DFT results

1. AuBaO<sub>2</sub> in P6<sub>3</sub>/mmc, (11-20) face, film thickness 4.2 Å: DFT-r2SCAN work function Φ 4.9 eV
2. Al<sub>4</sub>CuNiRu<sub>2</sub> in I4mm, (100) face, film thickness 6.0 Å: r2SCAN+rVV10 work function Φ 4.9 eV
3. Hf3S3Se2Te in Cm, sheet, 2 layers: rev-vdW-DF2 (remark: doubtful) work function Φ 5.2 eV
4. AlFe<sub>2</sub> in I4<sub>1</sub>/amd, (110) face, film thickness 6.3 Å: DFT-PBEsol work function Φ 4.3 eV